Computed values

r²SCAN+rVV10 gives the reaction Hf(NMe2)4 → C8H23HfN4* + H* (by C-H scission; Hf(NMe2)4 = tetrakis(dimethylamido)hafnium) at a full inhibitor layer of aniline (bound by aniline → C6H6N* + H*; 4.5 per nm²), less one molecule per cell, on bare C54-TiSi2(001) (1.57 nm² cell) (remark: other bonds change too; the inhibitors move aside, over an unknown barrier; the slab has a lower form) a Bader charge of the reacting Ti atom at the transition state of 1.40 e, a Bader charge of the reacting Si atom at the transition state of -0.52 e, a Bader charge of the reacting C atom at the transition state of 0.67 e and a Bader charge of the reacting H atom at the transition state of -0.39 e. PBEsol ΔSCF on r²SCAN+rVV10 geometries gives a Cl atom (bonded to Ru of the surface; one of 3 alike) of reacted InCl3 (split into In (on Ru) and 3 × Cl (on Ru)) on O(2×2)/Ru(0001) surface with hcp-site O at 1/4 ML coverage (coverage 0.99 per nm²) (remark: its lab check passed, but had no case like this; other products may be lower) a core-level Cl 2p3/2 binding energy (from the Fermi level, calibrated to one measured line) of 197.42 eV. HSE06 ΔSCF on r²SCAN+rVV10 geometries gives a surface Hf atom (bonded to 6 O, and to F of the adsorbate; 0.8 Å below the adsorbate-free surface's top heavy atom) beside reacted ClF3 (split into ClF (on O) and 2 × F (on Hf)) on bare (1̄11) surface of monoclinic HfO₂ (coverage 0.76 per nm²) (remark: its lab check passed, but had no case like this; other products may be lower; less sure for a transition metal in a compound) a core-level Hf 4f7/2 binding-energy shift (relative to the substrate's own line) of -0.03 eV. r²SCAN ΔSCF on r²SCAN+rVV10 geometries gives an O atom (in a molecule with no bond to the surface; bonded to C; one of 6 alike) of intact adsorbed dicobalt hexacarbonyl tert-butylacetylene on a-SiO₂ (4.1 Si-CH₃/nm²) (coverage 0.69 per nm²) (remark: its lab check passed, but had no case like this; one small patch, and a learned potential made the glass) a core-level O 1s binding energy (from the vacuum level of the adsorbate-free surface, calibrated to one measured line) of 538.54 eV, a core-level O 1s binding-energy shift (relative to the substrate's own line) of 1.20 eV, an initial-state part of the O 1s shift (relative to the substrate's own line) of 1.82 eV and a final-state (screening) part of the O 1s shift (relative to the substrate's own line) of -0.62 eV.